Zn5S4Te (space group R3m) by PET-MAD-S 1.6 (machine-learned potential) → Hill shear modulus 31.82 GPa, isotropic Young's modulus in the Voigt–Reuss–Hill (VRH) scheme 82.49 GPa, elastic stiffness constant C11 111.7 GPa, elastic stiffness constant C12 49.72 GPa, elastic stiffness constant C13 38.55 GPa, elastic stiffness constant C33 130.8 GPa
Sr2CaSnTe2Se2 (space group P2/m) by PET-MAD-S 1.6 (machine-learned potential) → Hill shear modulus 26.85 GPa, isotropic Young's modulus in the Voigt–Reuss–Hill (VRH) scheme 66.41 GPa, maximum zone-centre phonon frequency ω_max of the modelled cell 216.6 cm⁻¹, mixing energy relative to Sr2CaSnTe4 and Sr2CaSnSe4 in the P2/m structure 44.73 meV per atom, Voigt-Reuss-Hill Poisson ratio ν_VRH 0.237, vL (polycrystal) 4.011 km/s
AlGa6Sb7 (space group R3m, #160) by PBEsol → Hill shear modulus 30.89 GPa, isotropic Young's modulus in the Voigt–Reuss–Hill (VRH) scheme 77.27 GPa, elastic stiffness constant C11 97.90 GPa, elastic stiffness constant C12 31.32 GPa, elastic stiffness constant C13 25.59 GPa, elastic stiffness constant C33 104.3 GPa
PbIn2CdCl6 (space group R3, #146) by PET-MAD-S 1.6 (machine-learned potential) → Hill shear modulus 4.31 GPa, isotropic Young's modulus in the Voigt–Reuss–Hill (VRH) scheme 12.13 GPa, elastic stiffness constant C11 32.88 GPa, elastic stiffness constant C12 26.90 GPa, elastic stiffness constant C13 16.23 GPa, elastic stiffness constant C33 21.56 GPa